Task: estimate the DFT (r2SCAN) result for the (001) surface of tetragonal La₃Ta₂N₆ [I4/mmm, #139] (terminated by N over La).
Answer: vacuum work function 1.76 eV

Task: estimate the DFT (r2SCAN) result for the (001) surface of orthorhombic NbPtGe [Pnma, #62] (terminated by Nb over Ge).
Answer: vacuum work function 4.53 eV